Calculated properties

compound & space group & method & DOS within ~0.4 eV of EF [states/eV per atom] & spin polarisation in the vicinity of the Fermi level [%] & maximum local spin moment [μB] \\
\hline
V2Sn3S7Se3 & P3m1 & rVV10 & 0.399 & 75.00 & 1.208 \\